First-principles data

compound & symmetry & theory & result \\
\hline
trigonal RbAgMoCl6 & P312, #149 & r2SCAN+U+rVV10 & EFG V_zz (Mo) 13.8 ×10²¹ V/m²; electric field gradient asymmetry η at the molybdenum nucleus 0.00; magnitude of C_Q(Mo) 7.34 MHz; highest ν_NQR(Mo) 2.20 MHz; EFG V_zz (Cl) 10.9 ×10²¹ V/m²; electric field gradient asymmetry η at the chlorine nucleus 0.64 \\
tetragonal Ba5BiSbO2 & P4/mmm, #123 & r2SCAN+rVV10 & EFG V_zz (Bi) 8.04 ×10²¹ V/m²; electric field gradient asymmetry η at the bismuth nucleus 0.00; magnitude of C_Q(Bi) 82.1 MHz; highest ν_NQR(Bi) 13.7 MHz; EFG V_zz (Sb) 5.99 ×10²¹ V/m²; electric field gradient asymmetry η at the antimony nucleus 0.00 \\